Computed values

Within HSE12s, VCo2Sn [Fm-3m] (remark: doubtful: the cell isn't fully relaxed) is found to have a transverse wave speed c<sub>T</sub> in a polycrystalline solid of 3.014 km s⁻¹ and an elastic Debye temperature θ<sub>D</sub> of 393.7 K.